First-principles data

compound & space group & case & method & remark & result \\
\hline
Ca$_8$Mg$_2$Rh & C2/m & (001) surface, 6.7 Å thick film & r2SCAN-L & - & DOS near E$_F$ (about ±0.2 eV) 1.030 states/eV per atom \\
Sc$_2$SiSe & R$\bar{3}$m & (11$\bar{2}$0) surface, 7.6 Å thick film & r2SCAN & - & DOS near E$_F$ (about ±0.2 eV) 0.306 states/eV per atom \\
Y4HfN5 & I4/m & - & r2SCAN+SOC & - & DOS near E$_F$ (about ±0.2 eV) 0.136 states/eV per atom \\
BaTiBi$_3$ & P6$_3$/mmc & - & BEEF-vdW & - & DOS near E$_F$ (about ±0.2 eV) 0.596 states/eV per atom \\
SrPtGa$_3$ & I4mm & (100) surface, 6.5 Å thick film & r2SCAN & doubtful & DOS near E$_F$ (about ±0.2 eV) 0.409 states/eV per atom \\
TaRh$_2$Ga & P4/mmm & - & r2SCAN & - & DOS near E$_F$ (about ±0.2 eV) 0.448 states/eV per atom; average electron speed at the Fermi level 6.386 10⁵ m/s \\
Cu$_2$NiO$_3$ & Pmmn & (010) surface, 18.7 Å thick film & r2SCAN & not the ground state & DOS near E$_F$ (about ±0.2 eV) 0.374 states/eV per atom; spin polarization near the Fermi level 5.64 %; maximum local spin moment 1.625 μ_B \\
In$_5$As$_3$Sb$_2$ & C2/m & - & PBEsol & - & DOS near E$_F$ (about ±0.2 eV) 0.564 states/eV per atom \\
LaScCu4 & P6/mmm & - & r2SCAN+rVV10 & - & DOS near E$_F$ (about ±0.2 eV) 0.684 states/eV per atom \\
beta-uranium disilicide & P6/mmm & (11$\bar{2}$0) surface, 4.0 Å thick film & PBEsol+SOC & - & DOS near E$_F$ (about ±0.2 eV) 2.026 states/eV per atom \\
Hf$_2$TaC$_2$N & P3m1 & (11$\bar{2}$0) surface, 4.8 Å thick film & HSE06 & - & DOS near E$_F$ (about ±0.2 eV) 0.296 states/eV per atom \\
ErMn$_2$Ge$_2$ & I4/mmm & (100) surface, 7.8 Å thick film & PBEsol & - & DOS near E$_F$ (about ±0.2 eV) 1.803 states/eV per atom; spin polarization near the Fermi level -70.31 %; maximum local spin moment 2.672 μ_B \\